First-principles data

Sc3As2Te (P63/mmc, No. 194), spin-orbit: if heavy by Ziman's formula (on r2SCAN's electron-phonon coupling, with PBEsol's spin-orbit correction) => temperature coefficient of the phonon-limited resistivity at 300 K (r2SCAN, with any spin-orbit correction) 0.383 % per K
TiWN2 (P-6m2, No. 187), spin-orbit: if heavy by Ziman's formula (on r2SCAN's electron-phonon coupling, with PBEsol's spin-orbit correction) => temperature coefficient of the phonon-limited resistivity at 300 K (r2SCAN, with any spin-orbit correction) 0.504 % per K
CsTi4Ge4Te4 (Cmmm, No. 65), spin-orbit: if heavy by Ziman's formula (on r2SCAN's electron-phonon coupling, with PBEsol's spin-orbit correction) => temperature coefficient of the phonon-limited resistivity at 300 K (r2SCAN, with any spin-orbit correction) 0.378 % per K
RbLiScIn3Te6 (R3m), spin-orbit: if heavy by Ziman's formula (on r2SCAN's electron-phonon coupling, with PBEsol's spin-orbit correction) => temperature coefficient of the phonon-limited resistivity at 300 K (r2SCAN, with any spin-orbit correction) 0.342 % per K
ScHfZrN3 (Imm2), spin-orbit: if heavy by Ziman's formula (on r2SCAN's electron-phonon coupling, with PBEsol's spin-orbit correction) => temperature coefficient of the phonon-limited resistivity at 300 K (r2SCAN, with any spin-orbit correction) 0.455 % per K
ordered Mg0.5Hg0.5 (Pm-3m, No. 221), spin-orbit: if heavy by Ziman's formula (on r2SCAN's electron-phonon coupling, with PBEsol's spin-orbit correction) => temperature coefficient of the phonon-limited resistivity at 300 K (r2SCAN, with any spin-orbit correction) 0.341 % per K
Li2CuSn (F-43m), spin-orbit: if heavy by Ziman's formula (on r2SCAN's electron-phonon coupling, with PBEsol's spin-orbit correction) => temperature coefficient of the phonon-limited resistivity at 300 K (r2SCAN, with any spin-orbit correction) 0.375 % per K
MgZrSb (P4/nmm, No. 129), spin-orbit: if heavy by Ziman's formula (on r2SCAN's electron-phonon coupling, with PBEsol's spin-orbit correction) => temperature coefficient of the phonon-limited resistivity at 300 K (r2SCAN, with any spin-orbit correction) 0.365 % per K
OsIr7Al8 (Pm-3m, No. 221), spin-orbit: if heavy by Ziman's formula (on r2SCAN's electron-phonon coupling, with PBEsol's spin-orbit correction) => temperature coefficient of the phonon-limited resistivity at 300 K (r2SCAN, with any spin-orbit correction) 0.409 % per K
Hf2NbHgB4 (R-3m), spin-orbit: if heavy by Ziman's formula (on r2SCAN's electron-phonon coupling, with PBEsol's spin-orbit correction) => temperature coefficient of the phonon-limited resistivity at 300 K (r2SCAN, with any spin-orbit correction) 0.404 % per K
HfVP (Pnma, No. 62), spin-orbit: if heavy by Ziman's formula (on r2SCAN's electron-phonon coupling, with PBEsol's spin-orbit correction) => temperature coefficient of the phonon-limited resistivity at 300 K (r2SCAN, with any spin-orbit correction) 0.399 % per K
ordered Ta2.5Nb0.5Re2 (P4/mmm, No. 123), spin-orbit: if heavy by Ziman's formula (on r2SCAN's electron-phonon coupling, with PBEsol's spin-orbit correction) => temperature coefficient of the phonon-limited resistivity at 300 K (r2SCAN, with any spin-orbit correction) 0.368 % per K
Ca2Lu3N4 (R-3m), spin-orbit: if heavy by Ziman's formula (on r2SCAN's electron-phonon coupling, with PBEsol's spin-orbit correction) => temperature coefficient of the phonon-limited resistivity at 300 K (r2SCAN, with any spin-orbit correction) 0.436 % per K
InTe (P63/mmc), spin-orbit: if heavy by Ziman's formula (on r2SCAN's electron-phonon coupling, with PBEsol's spin-orbit correction) => temperature coefficient of the phonon-limited resistivity at 300 K (r2SCAN, with any spin-orbit correction) 0.341 % per K
ordered Hf0.5Zr0.5Os (P4/mmm, No. 123) by Ziman's formula (on r2SCAN's electron-phonon coupling, with PBEsol's spin-orbit correction) => temperature coefficient of the phonon-limited resistivity at 300 K (r2SCAN, with any spin-orbit correction) 0.368 % per K
ThIrPd2 (P4/mmm, No. 123), spin-orbit: if heavy by Ziman's formula (on r2SCAN's electron-phonon coupling, with PBEsol's spin-orbit correction) => temperature coefficient of the phonon-limited resistivity at 300 K (r2SCAN, with any spin-orbit correction) 0.345 % per K
Hf3Ta2CuSn3 (P63/mcm, No. 193), spin-orbit: if heavy by Ziman's formula (on r2SCAN's electron-phonon coupling, with PBEsol's spin-orbit correction) => temperature coefficient of the phonon-limited resistivity at 300 K (r2SCAN, with any spin-orbit correction) 0.346 % per K
BaSrAu3 (Cmcm, No. 63) by Ziman's formula (on r2SCAN's electron-phonon coupling, with PBEsol's spin-orbit correction) => temperature coefficient of the phonon-limited resistivity at 300 K (r2SCAN, with any spin-orbit correction) 0.339 % per K
ordered Hf0.75Zr0.25B (Pmm2, No. 25), spin-orbit: if heavy by Ziman's formula (on r2SCAN's electron-phonon coupling, with PBEsol's spin-orbit correction) => temperature coefficient of the phonon-limited resistivity at 300 K (r2SCAN, with any spin-orbit correction) 0.420 % per K
Bi4As3Se (Pm, No. 6) by Ziman's formula (on r2SCAN's electron-phonon coupling, with PBEsol's spin-orbit correction) => temperature coefficient of the phonon-limited resistivity at 300 K (r2SCAN, with any spin-orbit correction) 0.340 % per K
PtCuBe2 (Fm-3m, No. 225), spin-orbit: if heavy by Ziman's formula (on r2SCAN's electron-phonon coupling, with PBEsol's spin-orbit correction) => temperature coefficient of the phonon-limited resistivity at 300 K (r2SCAN, with any spin-orbit correction) 0.387 % per K
rock-salt TaC (Fm-3m), spin-orbit: if heavy by Ziman's formula (on r2SCAN's electron-phonon coupling, with PBEsol's spin-orbit correction) => temperature coefficient of the phonon-limited resistivity at 300 K (r2SCAN, with any spin-orbit correction) 0.386 % per K
TaMo3 (Fm-3m, No. 225), spin-orbit: if heavy by Ziman's formula (on r2SCAN's electron-phonon coupling, with PBEsol's spin-orbit correction) => temperature coefficient of the phonon-limited resistivity at 300 K (r2SCAN, with any spin-orbit correction) 0.382 % per K
HfCoAl2 (Cmcm, No. 63) by Ziman's formula (on r2SCAN's electron-phonon coupling, with PBEsol's spin-orbit correction) => temperature coefficient of the phonon-limited resistivity at 300 K (r2SCAN, with any spin-orbit correction) 0.370 % per K